Computed values

Q: What does r2SCAN give for CoPd2 [Immm] (+0.75% biaxial strain in the (001) plane)?
A: The volume per atom is 14.0 Å³/atom.

Task: estimate the HSE06 result for Mg4Sn3 [Immm] (+1.8% shear strain between [100] and [010]).
Answer: DOS within ~0.2 eV of EF 0.321 states/eV per atom, energy relative to the unstrained structure 0.386 meV atom⁻¹ and τ 0.286 GPa